Calculated properties

Crystal  Space group  Functional  Result
La2AuAl  P21/m, no. 11  r2SCAN meta-GGA  principal component of the electric field gradient at the aluminum site 1.11 ×10²¹ V/m²; EFG asymmetry parameter η at the Al site 0.49; abs(CQ) for Al 3.94 MHz; highest pure quadrupole resonance frequency of aluminum 1.13 MHz
La6FeSn2S14  P3  r2SCAN meta-GGA  principal component of the electric field gradient at the iron site 15.2 ×10²¹ V/m²; EFG asymmetry parameter η at the Fe site 0.18
CsMgAsO4·6H2O  F-43m  r2SCAN meta-GGA  principal component of the electric field gradient at the cesium site 0.00 ×10²¹ V/m²; principal component of the electric field gradient at the magnesium site 0.00 ×10²¹ V/m²; principal component of the electric field gradient at the hydrogen site 2.91 ×10²¹ V/m²; EFG asymmetry parameter η at the H site 0.16; abs(CQ) for H 0.201 MHz; highest pure quadrupole resonance frequency of hydrogen 0.159 MHz
BaIr2GeP  I4mm, no. 107  r2SCAN meta-GGA  principal component of the electric field gradient at the barium site -9.75 ×10²¹ V/m²; EFG asymmetry parameter η at the Ba site 0.00; abs(CQ) for Ba 55.6 MHz; highest pure quadrupole resonance frequency of barium 27.8 MHz; principal component of the electric field gradient at the germanium site -4.09 ×10²¹ V/m²; EFG asymmetry parameter η at the Ge site 0.00
ordered Hf0.25Zr0.75Co2  R3m, no. 160  r2SCAN meta-GGA  principal component of the electric field gradient at the hafnium site 0.13 ×10²¹ V/m²; EFG asymmetry parameter η at the Hf site 0.00; abs(CQ) for Hf 10.5 MHz; highest pure quadrupole resonance frequency of hafnium 2.25 MHz
Ba2Ni5Si4  C2/m, no. 12  r2SCAN meta-GGA  principal component of the electric field gradient at the barium site -8.56 ×10²¹ V/m²; EFG asymmetry parameter η at the Ba site 0.66; abs(CQ) for Ba 48.9 MHz; highest pure quadrupole resonance frequency of barium 26.1 MHz
La2BC  C2/m, no. 12  r2SCAN+rVV10  principal component of the electric field gradient at the boron site -1.91 ×10²¹ V/m²; EFG asymmetry parameter η at the B site 0.07; abs(CQ) for B 1.87 MHz; highest pure quadrupole resonance frequency of boron 0.938 MHz; principal component of the electric field gradient at the carbon site -1.90 ×10²¹ V/m²; EFG asymmetry parameter η at the C site 0.15
Tl2UO2F4  C2/m  r2SCAN+rVV10  principal component of the electric field gradient at the thallium site -4.70 ×10²¹ V/m²; EFG asymmetry parameter η at the Tl site 0.10; principal component of the electric field gradient at the uranium site 80.1 ×10²¹ V/m²; EFG asymmetry parameter η at the U site 0.47; principal component of the electric field gradient at the oxygen site 1.43 ×10²¹ V/m²; EFG asymmetry parameter η at the O site 0.24
CaYAuTe3  P21/m, no. 11  r2SCAN+rVV10  principal component of the electric field gradient at the calcium site -1.21 ×10²¹ V/m²; EFG asymmetry parameter η at the Ca site 0.63; abs(CQ) for Ca 1.19 MHz; highest pure quadrupole resonance frequency of calcium 0.245 MHz; principal component of the electric field gradient at the yttrium site 1.51 ×10²¹ V/m²; EFG asymmetry parameter η at the Y site 0.90
Y2MnAl3  R-3m, no. 166  r2SCAN meta-GGA  principal component of the electric field gradient at the aluminum site -1.55 ×10²¹ V/m²; EFG asymmetry parameter η at the Al site 0.51; abs(CQ) for Al 5.51 MHz; highest pure quadrupole resonance frequency of aluminum 1.58 MHz
antiperovskite Rb3AuO  Pm-3m, no. 221  r2SCAN+rVV10  principal component of the electric field gradient at the rubidium site -19.9 ×10²¹ V/m²; EFG asymmetry parameter η at the Rb site 0.00; abs(CQ) for Rb 64.4 MHz; highest pure quadrupole resonance frequency of rubidium 32.2 MHz; principal component of the electric field gradient at the gold site 0.00 ×10²¹ V/m²; principal component of the electric field gradient at the oxygen site 0.00 ×10²¹ V/m²
MnPtSbO6  Pc  r2SCAN+U  principal component of the electric field gradient at the manganese site 7.08 ×10²¹ V/m²; EFG asymmetry parameter η at the Mn site 0.61; abs(CQ) for Mn 56.5 MHz; highest pure quadrupole resonance frequency of manganese 16.0 MHz; principal component of the electric field gradient at the antimony site 6.07 ×10²¹ V/m²; EFG asymmetry parameter η at the Sb site 0.85
LaTa2N4  Cmcm, no. 63  r2SCAN meta-GGA  principal component of the electric field gradient at the lanthanum site -8.44 ×10²¹ V/m²; EFG asymmetry parameter η at the La site 0.41; abs(CQ) for La 42.1 MHz; highest pure quadrupole resonance frequency of lanthanum 8.85 MHz; principal component of the electric field gradient at the tantalum site -21.8 ×10²¹ V/m²; EFG asymmetry parameter η at the Ta site 0.02
Rb3ThPu2Te6  C2/m, no. 12  r2SCAN+rVV10  principal component of the electric field gradient at the thorium site 3.52 ×10²¹ V/m²; EFG asymmetry parameter η at the Th site 0.20; abs(CQ) for Th 265 MHz; highest pure quadrupole resonance frequency of thorium 78.8 MHz
SnTe5  P2/m, no. 10  r2SCAN+rVV10  principal component of the electric field gradient at the tin site -3.66 ×10²¹ V/m²; EFG asymmetry parameter η at the Sn site 0.49
KCd2GaO4  I-42m, no. 121  r2SCAN meta-GGA  principal component of the electric field gradient at the gallium site 0.70 ×10²¹ V/m²; EFG asymmetry parameter η at the Ga site 0.00; abs(CQ) for Ga 2.89 MHz; highest pure quadrupole resonance frequency of gallium 1.44 MHz; principal component of the electric field gradient at the oxygen site -7.18 ×10²¹ V/m²; EFG asymmetry parameter η at the O site 0.10
Bi2MgO6  P42/mnm  r2SCAN meta-GGA  principal component of the electric field gradient at the bismuth site -12.8 ×10²¹ V/m²; EFG asymmetry parameter η at the Bi site 0.82; abs(CQ) for Bi 131 MHz; highest pure quadrupole resonance frequency of bismuth 20.6 MHz; principal component of the electric field gradient at the magnesium site 0.67 ×10²¹ V/m²; EFG asymmetry parameter η at the Mg site 0.63
Ca3RuO6  P21/c  r2SCAN meta-GGA  principal component of the electric field gradient at the ruthenium site -7.29 ×10²¹ V/m²; EFG asymmetry parameter η at the Ru site 0.32; abs(CQ) for Ru 81.1 MHz; highest pure quadrupole resonance frequency of ruthenium 23.9 MHz
La2Ir5B4  Fmmm  r2SCAN meta-GGA  principal component of the electric field gradient at the lanthanum site -19.7 ×10²¹ V/m²; EFG asymmetry parameter η at the La site 0.98; abs(CQ) for La 98.3 MHz; highest pure quadrupole resonance frequency of lanthanum 18.9 MHz; principal component of the electric field gradient at the boron site 0.68 ×10²¹ V/m²; EFG asymmetry parameter η at the B site 0.64
ordered LaIn0.25Ga0.75  R-3m, no. 166  r2SCAN meta-GGA  principal component of the electric field gradient at the indium site -0.74 ×10²¹ V/m²; EFG asymmetry parameter η at the In site 0.00; abs(CQ) for In 13.8 MHz; highest pure quadrupole resonance frequency of indium 2.29 MHz
InGa14Bi  Amm2, no. 38  r2SCAN meta-GGA  principal component of the electric field gradient at the indium site 3.38 ×10²¹ V/m²; EFG asymmetry parameter η at the In site 0.36; abs(CQ) for In 63.2 MHz; highest pure quadrupole resonance frequency of indium 10.4 MHz; principal component of the electric field gradient at the bismuth site 6.02 ×10²¹ V/m²; EFG asymmetry parameter η at the Bi site 0.39
Sr2FeTaO6  Fm-3m, no. 225  r2SCAN+U  principal component of the electric field gradient at the oxygen site 1.97 ×10²¹ V/m²; EFG asymmetry parameter η at the O site 0.00; abs(CQ) for O 1.22 MHz; highest pure quadrupole resonance frequency of oxygen 0.367 MHz
AlP3  R-3m, no. 166  r2SCAN meta-GGA  principal component of the electric field gradient at the aluminum site 0.91 ×10²¹ V/m²; EFG asymmetry parameter η at the Al site 0.00; abs(CQ) for Al 3.23 MHz; highest pure quadrupole resonance frequency of aluminum 0.970 MHz; principal component of the electric field gradient at the phosphorus site -6.84 ×10²¹ V/m²; EFG asymmetry parameter η at the P site 0.61
CaYbC2Br  P-1, no. 2  r2SCAN meta-GGA  principal component of the electric field gradient at the calcium site -3.17 ×10²¹ V/m²; EFG asymmetry parameter η at the Ca site 0.60; abs(CQ) for Ca 3.13 MHz; highest pure quadrupole resonance frequency of calcium 0.645 MHz; principal component of the electric field gradient at the bromine site 3.32 ×10²¹ V/m²; EFG asymmetry parameter η at the Br site 0.65